DFT results

Compound  Case  Method  Remark  Ru 3d5/2 BE (vs. E_F, one-point calibration to experiment) [eV]  Ru 3d5/2 BE shift from the substrate signal [eV]  Initial-state component of the Ru 3d5/2 binding energy shift with respect to the substrate line [eV]  Final-state (screening) contribution to the Ru 3d5/2 binding energy shift from the substrate line [eV]
adsorbate-free Ru(0001)  surface Ru atom (bonded to 9 Ru, and to 2 C of the adsorbate; level with the adsorbate-free surface's top heavy atom; one of 3 alike) beside intact adsorbed NiCp2, surface coverage 0.99 nm⁻²  r2SCAN ΔSCF on r2SCAN+rVV10 geometries  its lab check passed, but had no case like this; partly dissociated, with a bond stretched by over 18%  279.69  -0.30  -0.27  -0.03